We ran r2SCAN+rVV10 on C14H10N6 [P-1] and found that its nearest neighbours (C–H) is 1.08 Å, its nearest neighbours (C–N) is 1.16 Å, its nearest neighbours (N–N) is 1.31 Å and its nearest neighbours (C–C) is 1.38 Å. When ScPd7 [Fm-3m] is calculated with r2SCAN, the nearest neighbours (Pd–Pd) is 2.78 Å and the nearest neighbours (Sc–Pd) is 2.78 Å. When Sc12Cu5Bi [Immm] is calculated with r2SCAN, the nearest neighbours (Cu–Cu) is 2.37 Å, the nearest neighbours (Sc–Cu) is 2.54 Å and the nearest neighbours (Sc–Bi) is 3.18 Å. We ran r2SCAN on HfVInC [P-6m2] and found that its nearest neighbours (V–C) is 2.09 Å, its nearest neighbours (Hf–C) is 2.23 Å, its nearest neighbours (V–In) is 2.94 Å and its nearest neighbours (Hf–In) is 3.12 Å. When YZrTaN3 [P21/m] is calculated with r2SCAN, the nearest neighbours (Ta–N) is 2.15 Å, the nearest neighbours (Zr–N) is 2.24 Å and the nearest neighbours (Y–N) is 2.38 Å. We ran r2SCAN on Sc2VC3 [Pbam] and found that its nearest neighbours (C–C) is 1.51 Å, its nearest neighbours (V–C) is 2.01 Å and its nearest neighbours (Sc–C) is 2.24 Å. We ran r2SCAN on YAg4Ga2 [Cmmm] and found that its nearest neighbours (Ga–Ga) is 2.39 Å, its nearest neighbours (Ag–Ga) is 2.59 Å and its nearest neighbours (Y–Ga) is 3.22 Å. When CoPdIrO6 [P-31c] is calculated with r2SCAN+U, the nearest neighbours (Ir–O) is 1.93 Å, the nearest neighbours (Pd–O) is 1.99 Å and the nearest neighbours (Co–O) is 2.09 Å. We ran r2SCAN on KTcF6 [Fm-3m] and found that its nearest neighbours (Tc–F) is 1.88 Å and its nearest neighbours (K–F) is 2.64 Å. We ran r2SCAN+rVV10 on HgCd4Cl8 [C2/m] and found that its nearest neighbours (Cd–Cl) is 2.61 Å and its nearest neighbours (Hg–Cl) is 3.65 Å. We ran r2SCAN+U on CeHfV2O6 [P1] and found that its nearest neighbours (V–O) is 1.95 Å, its nearest neighbours (Hf–O) is 2.04 Å and its nearest neighbours (Ce–O) is 2.30 Å. When YMgB14 [Imma] is calculated with r2SCAN, the nearest neighbours (B–B) is 1.74 Å, the nearest neighbours (Mg–B) is 2.17 Å and the nearest neighbours (Y–B) is 2.51 Å. When Y4Rh2CuGa [P4/mmm] is calculated with r2SCAN, the nearest neighbours (Y–Cu) is 2.99 Å, the nearest neighbours (Y–Rh) is 2.99 Å and the nearest neighbours (Y–Ga) is 3.02 Å. When Ba3InSn8 [P3m1] is calculated with r2SCAN, the nearest neighbours (Sn–Sn) is 3.00 Å, the nearest neighbours (In–Sn) is 3.28 Å and the nearest neighbours (Ba–Sn) is 3.66 Å. When MgCo2(PO4)2F2 [P-1] is calculated with r2SCAN+U, the nearest neighbours (P–O) is 1.50 Å, the nearest neighbours (Co–O) is 1.87 Å and the nearest neighbours (Mg–F) is 1.99 Å. When FePdPt [C2/c] is calculated with r2SCAN, the nearest neighbours (Fe–Pt) is 2.66 Å and the nearest neighbours (Fe–Pd) is 2.67 Å. When La5Ni6In11 [Cmmm] is calculated with r2SCAN, the nearest neighbours (Ni–Ni) is 2.45 Å, the nearest neighbours (Ni–In) is 2.60 Å and the nearest neighbours (La–Ni) is 2.85 Å. We ran r2SCAN on Fe15Si [Pm-3m] and found that its nearest neighbours (Fe–Fe) is 2.47 Å and its nearest neighbours (Fe–Si) is 2.47 Å. We ran r2SCAN on La8Co2Ni [Cm] and found that its nearest neighbours (La–Co) is 2.52 Å and its nearest neighbours (La–Ni) is 2.64 Å. We ran r2SCAN+rVV10 on C6H2CdN2O4 [P21/c] and found that its nearest neighbours (C–H) is 1.08 Å, its nearest neighbours (C–O) is 1.24 Å, its nearest neighbours (C–N) is 1.33 Å and its nearest neighbours (Cd–O) is 2.24 Å. When Ba5Ho8Zn4O21 [I4/m] is calculated with r2SCAN, the nearest neighbours (Zn–O) is 1.97 Å, the nearest neighbours (Ho–O) is 2.27 Å and the nearest neighbours (Ba–O) is 2.65 Å. When Cs2KBi2Cl9 [P321] is calculated with r2SCAN+rVV10, the nearest neighbours (Bi–Cl) is 2.58 Å, the nearest neighbours (K–Cl) is 3.17 Å and the nearest neighbours (Cs–Cl) is 3.59 Å. When ZrIn2Ga [I4/mmm] is calculated with r2SCAN, the nearest neighbours (In–In) is 2.90 Å and the nearest neighbours (Zr–Ga) is 2.90 Å. We ran r2SCAN on ScTi2Fe9 [R-3m] and found that its nearest neighbours (Fe–Fe) is 2.39 Å, its nearest neighbours (Ti–Fe) is 2.80 Å and its nearest neighbours (Sc–Fe) is 2.81 Å.